Simulation summary

Calculations on K3TaO8 [I-42m] with WC yield a directional harmonic mean hole mass ⟨1/mh*⟩⁻¹ of 3.760 m_e.
Calculations on Mg6CdSe3Te4 [R3m, no. 160] with r2SCAN meta-GGA yield a directional harmonic mean hole mass ⟨1/mh*⟩⁻¹ of 0.415 m_e.
With WC, we obtain for orthorhombic MgSiN2 [Pna21] (+3.6% shear strain between [001] and [010]) a directional harmonic mean hole mass ⟨1/mh*⟩⁻¹ of 1.367 m_e.
With DFT (PBE), we obtain for SnMgSi2O7 [C2, no. 5] (+2.25% [001]/[010] shear strain) (remark: doubtful) a directional harmonic mean hole mass ⟨1/mh*⟩⁻¹ of 2.422 m_e.
With DFT (PBE), we obtain for In2ScYN4 [Cm, no. 8] (+3% [001]/[010] shear strain) (remark: doubtful) a directional harmonic mean hole mass ⟨1/mh*⟩⁻¹ of 0.560 m_e.
Calculations on GeSi2N4 [Pm] (-0.75% biaxial strain in the (100) plane) with DFT (PBEsol) (remark: doubtful) yield a directional harmonic mean hole mass ⟨1/mh*⟩⁻¹ of 1.259 m_e.
With DFT (PBE), we obtain for Li2TaNbO6 [R-3] a directional harmonic mean hole mass ⟨1/mh*⟩⁻¹ of 1.876 m_e.
With DFT (PBEsol), we obtain for AlGa2PAs2 [I-4m2, no. 119] ((100)-plane biaxial strain: -3.6%, cell clamped out of plane) a directional harmonic mean hole mass ⟨1/mh*⟩⁻¹ of 0.207 m_e, an energy difference ΔE with respect to the unstrained lattice of 35.99 meV per atom and an average in-plane stress (tensile positive) of -7.738 GPa.
Calculations on Al2In2HgCdO8 [Pm, no. 6] ((001)-plane biaxial strain: -1.6%) with DFT (PBE) (remark: doubtful) yield a directional harmonic mean hole mass ⟨1/mh*⟩⁻¹ of 1.912 m_e.
With DFT (PBE), we obtain for W2S3Se [Cm, no. 8] a directional harmonic mean hole mass ⟨1/mh*⟩⁻¹ of 0.679 m_e.
With DFT (PBEsol), we obtain for K4AsF [R-3m] (remark: doubtful: the gap is so narrow that the bands may be inverted) a directional harmonic mean hole mass ⟨1/mh*⟩⁻¹ of 1.285 m_e.
Calculations on Zr2HfSiO8 [Pmm2, no. 25] with DFT (PBEsol) yield a directional harmonic mean hole mass ⟨1/mh*⟩⁻¹ of 1.341 m_e.
With r2SCAN meta-GGA, we obtain for AlInSc2O6 [R3, no. 146] a directional harmonic mean hole mass ⟨1/mh*⟩⁻¹ of 1.789 m_e.
Calculations on Ga2Zn3O6 [R3m, no. 160] with DFT (PBE) yield a directional harmonic mean hole mass ⟨1/mh*⟩⁻¹ of 0.910 m_e.
With DFT (PBE), we obtain for Lu2TaNbO8 [P2] (-2.25% uniaxial strain along [100]) a directional harmonic mean hole mass ⟨1/mh*⟩⁻¹ of 1.743 m_e, an energy difference ΔE with respect to the unstrained lattice of 1.929 meV per atom and a uniaxial stress (tension positive) of -2.067 GPa.
Calculations on SbSeI [Pnma, no. 62] (-0.5% [100] uniaxial strain) with PBE+D3(BJ) (remark: doubtful) yield a directional harmonic mean hole mass ⟨1/mh*⟩⁻¹ of 0.680 m_e.
With GLLB-SC, we obtain for ZrHfO4 [Pc, no. 7] a directional harmonic mean hole mass ⟨1/mh*⟩⁻¹ of 2.510 m_e.
With r2SCAN meta-GGA, we obtain for alpha-FeBiO3 ((0001)-plane biaxial strain: +1.5%) (remark: doubtful) a directional harmonic mean hole mass ⟨1/mh*⟩⁻¹ of 1.527 m_e.
With DFT (PBE), we obtain for GaAlO3 [Cm] (-0.8% biaxial strain in the (001) plane) a directional harmonic mean hole mass ⟨1/mh*⟩⁻¹ of 3.687 m_e, an energy difference ΔE with respect to the unstrained lattice of 1.596 meV per atom and an average in-plane stress (tensile positive) of -2.790 GPa.
Calculations on Mg4Zn3O7 [Cm] (+1.5% uniaxial strain along [001]) with DFT (PBEsol) (remark: doubtful) yield a directional harmonic mean hole mass ⟨1/mh*⟩⁻¹ of 1.415 m_e.
Calculations on Al5PAs4 [R3m, no. 160] ((0001)-plane biaxial strain: -1%) with vdW-DF-cx yield a directional harmonic mean hole mass ⟨1/mh*⟩⁻¹ of 0.275 m_e, an energy difference ΔE with respect to the unstrained lattice of 2.354 meV per atom and an average in-plane stress (tensile positive) of -1.677 GPa.
Calculations on Sn3N4 [P31c, no. 159] with mBJ (remark: doubtful) yield a directional harmonic mean hole mass ⟨1/mh*⟩⁻¹ of 1.764 m_e.
With r2SCAN+D3(BJ), we obtain for AlScTe3 [P3m1, no. 156] a directional harmonic mean hole mass ⟨1/mh*⟩⁻¹ of 0.525 m_e.
Calculations on a 2D form of GeSnS2Se2 (uniaxial strain of +1.2% parallel to the shortest primitive vector) with DFT (PBEsol) yield a directional harmonic mean hole mass ⟨1/mh*⟩⁻¹ of 0.437 m_e, an energy difference ΔE with respect to the unstrained lattice of 1.035 meV per atom and a uniaxial stress as force per unit width (positive for tension) of 0.794 N/m.